ScSe₂Te₂Y (space group #14) was studied in DFT-r2SCAN, where its density equals 5.40 g/cm³ and its cohesive energy equals 4.48 eV/atom.

Within DFT-r2SCAN, CsBi3Ge2As6O24 (space group P-3) is found to have a shear modulus of 54 GPa and a Young's modulus of 139 GPa.